Computed values

Crystal; Functional; Remark; ΔEf [eV atom⁻¹]
amorphous As46Ga9S45; r2SCAN+D3; a learned potential made the glass; -0.150
amorphous As41Ge18Te27.5Se13.5; r2SCAN+D3; a learned potential made the glass; 0.0456
amorphous Ge32Se68; r2SCAN+D3; a learned potential made the glass; -0.175
non-crystalline silicon tantalum oxynitride (Si0.8Ta0.2O1.208N0.595); r²SCAN; a learned potential made the glass; -2.187
amorphous Si52Al30Y18 oxynitride with 22% N; r²SCAN; a learned potential made the glass; -2.685
non-crystalline Te0.592Se0.208Ga0.13Si0.07; r2SCAN+D3; a learned potential made the glass; -0.128
amorphous Ge30Si20Se31Te19; r2SCAN+D3; a learned potential made the glass; -0.0908
non-crystalline silicon strontium oxynitride (Si0.7Sr0.3O1.133N0.378); r²SCAN; a learned potential made the glass; -2.547
non-crystalline silicon oxynitride (SiO1.195N0.537); r²SCAN; a learned potential made the glass; -2.226
non-crystalline Al0.45Si0.41Sc0.14Ox; r²SCAN; a learned potential made the glass; -3.097
amorphous Al55Si36La9 oxide; r²SCAN; a learned potential made the glass; -3.097
non-crystalline silicon tantalum oxynitride (Si0.72Ta0.28O1.834N0.204); r²SCAN; a learned potential made the glass; -2.694
amorphous Si90Mg10 oxynitride with 27% N; r²SCAN; a learned potential made the glass; -2.329
non-crystalline S0.67Ge0.33; r2SCAN+D3; a learned potential made the glass; -0.266
amorphous As18Te82; r2SCAN+D3; a learned potential made the glass; 0.117
non-crystalline Al0.5Si0.42La0.08Ox; r²SCAN; a learned potential made the glass; -3.076